We ran r2SCAN+U on VTi2O4 in C2/c, No. 15 (temperature: 300) and found that its 4-phonon to total scattering rate ratio τ_4ph⁻¹/τ_tot⁻¹ for heat-carrying modes (phonon BTE, r2SCAN+U, 300 K) is 5.0 % and its mean free path at which the normalized cumulative κph reaches 0.5 at 300 K in r²SCAN+U BTE calculations is 45.7 nm.

We ran r²SCAN on a (001)-oriented Fe3VSi2 surface in C2/m, No. 12 and found that its electron work function is 3.84 eV.

We ran r2SCAN+rVV10, harmonic on Bi8S3 in R-3m, No. 166 and found that its frequency of the lowest-lying optic mode at the Brillouin-zone centre (r²SCAN, imaginary taken as negative) is 18 cm-1, its highest zone-centre mode frequency from r²SCAN, neglecting LO–TO splitting is 237 cm-1, its r2SCAN minimum phonon frequency ω_min over cell-doubling modes (< 0 if imaginary) is -43 cm-1, its wavenumber of the largest imaginary mode at the r²SCAN level (written as negative, 0 if absent) is -43 cm-1 and its phonon cutoff frequency from r2SCAN is 237 cm-1.

When the (100) surface of GdRhTe in F-43m is calculated with r²SCAN, the E_surf is 0.98 J m-2.